Computed values

SnGeSe4 [P-3m1]
functional: r2SCAN+D3(BJ)
unit-cell edge length a: 3.712 Å
unit-cell edge length c: 12.34 Å

In2GaAlO6 [R3, no. 146], neutral O vacancy (site 1 of 2), 40-atom cell
functional: PBE
average outward breathing displacement of the defect's nearest neighbours: -0.028 Å
largest displacement of a host atom: 0.409 Å

SnCu, (10-10) film, about 11 Å thick, with Bi for the outermost Sn
functional: r2SCAN+rVV10
remark: doubtful
N(E) within ~0.2 eV of E_F: 0.401 states/eV per atom

Pd4Ni2Sn2Ge [Pm, no. 6]
functional: TPSS
remark: doubtful: it includes the strain energy of another functional's geometry
E_mix (ref. Pd4Ni2Ge3 and Pd4Ni2Sn3, both Amm2): 30.62 meV atom⁻¹

hexagonal lithium phosphide(10-10) surface [P63/mmc, no. 194], 7.3 Å film
functional: PBE
valence band maximum below the vacuum level: 3.89 eV

alpha-cesium lead triiodide [Pm-3m, no. 221]
functional: LDA
directional harmonic mean hole mass ⟨1/m_h*⟩⁻¹: 0.134 m_e

Li3Pb [Fm-3m, no. 225], neutral Li vacancy (next to 4 Li and 4 Pb), 32-atom cell, Pb-rich
functional: r2SCAN
formation energy: 0.71 eV

NbMo, (100)-oriented slab, about 8 Å thick, with W for the outermost Mo
functional: RPBE
remark: doubtful
N(E) within ~0.2 eV of E_F: 1.125 states/eV per atom

SnSi2Ge3 [P3m1, no. 156], neutral Si antisite on the Ge site (next to 4 Si), 24-atom cell
functional: PBEsol
N(E) within ~0.4 eV of E_F: 0.101 states/eV per atom

Sc2BiSbSe4Te2 [Cm, no. 8]
functional: PBE+D3(BJ)
formation energy: -0.94 eV/atom

Hf3ZrSe5Te3 [Pm, no. 6]
functional: PBE+D3(BJ)
unit-cell edge length a: 6.530 Å
lattice parameter b: 3.789 Å
unit-cell edge length c: 12.62 Å

MoCrC2 [P-3m1]
functional: rev-vdW-DF2
N(E) within ~0.2 eV of E_F: 0.448 states/eV per atom
average Fermi velocity: 3.019 10⁵ m/s